formula  case  functional  remark  Sc(film)–W(electrode) contacts per unit interface area [per nm²]  length of the shortest contact between scandium in the film and tungsten in the electrode [Å]  average Sc(film)–W(electrode) contact distance [Å]  Al(film)–W(electrode) contacts per unit interface area [per nm²]  length of the shortest contact between aluminum in the film and tungsten in the electrode [Å]  average Al(film)–W(electrode) contact distance [Å]
WN(0001)/w-Al₀.₆₇Sc₀.₃₃N(0001)/WN(0001) junction in short circuit with W termination of both electrodes  8 cation planes thick, ordered alloy with zigzag chains of the rarer cation, NiAs-type WN strained to fit the film, abrupt single-domain model, at the interface that the polarization points toward  r²SCAN+rVV10  not checked against measurements  25.3  2.75  3.67  21.7  2.89  3.00